## tetragonal VCrPt6 intermetallic (P4/mmm, No. 123)
HSE06 results
remark: doubtful: it includes the strain energy of another functional's geometry
E_mix (ref. VPt3 and CrPt3, both Pm-3m): -8.176 meV atom⁻¹